ordered Ta₂W₀.₅Mo₀.₅ in P4/mmm by r2SCAN -> bulk elastic modulus 228 GPa
C₄H₁₆N₂O₈S₂Zn in C2/m by r2SCAN+rVV10 -> bulk elastic modulus 20 GPa
aluminum niobate in Pnc2 by r2SCAN -> bulk elastic modulus 210 GPa
ScRh₅Al₄ in P4/mmm by r2SCAN -> bulk elastic modulus 198 GPa
CoRuS₂ in P-4m2 by r2SCAN+rVV10 -> bulk elastic modulus 62 GPa
manganese ditelluride in Pnnm by r2SCAN -> bulk elastic modulus 39 GPa [observed: bulk modulus 36 GPa (marcasite)]
Cs3NpO2Cl4 in C2/c by r2SCAN+rVV10 -> bulk elastic modulus 19 GPa
CaMg₆Ag₄ in P-6m2 by r2SCAN -> bulk elastic modulus 52 GPa
YAg2Al3 in P6/mmm by r2SCAN -> bulk elastic modulus 99 GPa
antifluorite Na2S in Fm-3m by r2SCAN -> bulk elastic modulus 31 GPa [observed: bulk modulus 49.4 GPa (antifluorite, isothermal, literature value used as model input)]
β-magnesium pyrophosphate in C2/m by r2SCAN -> bulk elastic modulus 130 GPa
La3Pt4 in R-3 by r2SCAN -> bulk elastic modulus 98 GPa